formula & symmetry & system & method & remark & result \\
\hline
3C-SiC & F-43m & N on C's site next to a vacancy of C, 3C polytype, charge 0, spin 1/2, about Cs symmetry, nucleus: Si with 3 C at 1.87 to 1.92 Å and 1 Si at 2.64 Å, with the most spin, mean of 2 alike & PBEsol on HSE06 geometries & - & net unpaired spin inside the atomic Voronoi polyhedron 0.158 electrons \\
hydroxylated monoclinic ZrO2 (-111) surface with a bridging OH density of 4.5 nm⁻² & - & reaction BuPO3H2 → O2P(OH)Bu* + H* (by O-H scission; BuPO3H2 = butylphosphonic acid), 1.33 nm² cell & rev-vdW-DF2//r2SCAN+rVV10 & not checked against measurements; the product is barely a minimum & reaction energy to the adsorbed products, relative to the separated reactants -2.22 eV \\